Computed values

Formula & Symmetry & System & Functional & Remark & Result & measured \\
\hline
LiAl5Sb4Te2 & Cm & - & r²SCAN+rVV10 & - & cell volume per atom 29 Å3/atom & - \\
CoTh2Ge2 & C2/m & - & r2SCAN meta-GGA & - & average formation energy E_f for a vacancy set 2.05 eV & - \\
CrB-type TiB & - & - & r2SCAN meta-GGA & - & modulus of rigidity 203 GPa; E 463 GPa & TiB (phase not stated): Young's modulus = 371 GPa (reinforcing phase in titanium alloy) \\
Sr2CoSb2 & I-42d & - & r²SCAN+rVV10 & - & formation energy from the elements -0.8 eV per atom & - \\
ScGe4Te2 & R-3m & - & r2SCAN meta-GGA & - & formation energy from the elements -0.4 eV per atom & - \\
BeMgCsClF4 & F-43m & - & HSE06 hybrid DFT & - & total magnetic moment per atom 0.0 Bohr magnetons per atom & - \\
orthorhombic ZnSiN2 & Pna2_1 & Cl(i) center & r²SCAN, against HSE06's band edges & - & donor ionization energy 1.52 eV; acceptor CTL w.r.t. VBM 3.34 eV; energy separation between the deepest defect level and the nearest band edge 1.52 eV & - \\
Pb2InTe2I & Cmcm & - & r²SCAN+rVV10 & without spin-orbit coupling & calculated band-gap energy 0.3 eV & - \\
In4HgGe4Si5As6 & Cc & - & r2SCAN meta-GGA & - & energy relative to competing phases 97 meV per atom & - \\
Pb2AgBa2AsTe3 & P-6m2 & - & r²SCAN+rVV10 & - & volumetric mass density 6.83 g/cm³; E_coh 3.68 eV per atom & - \\
W11Na4Si18 & P4/nmm & - & r²SCAN+rVV10 & the magnetic order is undecided & largest atomic magnetic moment 0.29 Bohr magnetons; spontaneous magnetization 0.03 T; absolute spin polarisation at the Fermi level 7 %; E(lowest non-FM order) − E(FM) 0.0 meV per magnetic atom & - \\
CdAl2S4 & Pnma & - & r2SCAN meta-GGA & - & formation energy from the elements -1.1 eV per atom & - \\